Calculated properties

We ran HSEsol on Sn2Te5 (#12) and found that its ρ is 6.79 g/cm³ and its E_compound − E_competing phases is 55 meV atom⁻¹. We ran DFT-r2SCAN on LiNi2Si (#225) and found that its ρ is 6.13 g/cm³, its E_compound − E_competing phases is -47 meV atom⁻¹, its energy of cohesion is 4.37 eV per atom and its density of states at the Fermi level is 0.54 per eV per atom. We ran r2SCAN+U on Sr3Fe3TaSi2O14 (P321) and found that its ρ is 4.79 g/cm³ and its E_compound − E_competing phases is 10 meV atom⁻¹. As measured, In2TiO5 (Pnma) has a density of 6.25 g/cm³ (measured density). We ran DFT-r2SCAN on indium titanate (#62) and found that its ρ is 6.23 g/cm³, its E_compound − E_competing phases is 0 meV atom⁻¹ and its energy of cohesion is 5.36 eV per atom.